DFT results

* rhombohedral ScInGa2O6 (R3): rSCAN (remark: doubtful: it includes the strain energy of another functional's geometry) energy of formation -2.46 eV per atom
* tetragonal HfZrO4 (P-4m2): r²SCAN (remark: doubtful: it includes the strain energy of another functional's geometry) energy of formation -3.83 eV per atom
* orthorhombic Cd7HgSe6Te2 (Amm2): PBE+D3 energy of formation -0.50 eV per atom
* Dion–Jacobson layered perovskite RbCa2Nb3O10: GGA-PBE energy of formation -2.76 eV per atom
* rhombohedral CdBe4S5 (R3m): BLYP energy of formation -0.94 eV per atom
* HfNbN2 (P4/mmm): GGA-PBE energy of formation -1.36 eV per atom
* rhombohedral InGaScAlS6 (R3): GGA-PBE (remark: doubtful: it includes the strain energy of another functional's geometry) energy of formation -0.96 eV per atom
* trigonal Si3GeSn2 (P3m1): SCAN energy of formation 0.19 eV per atom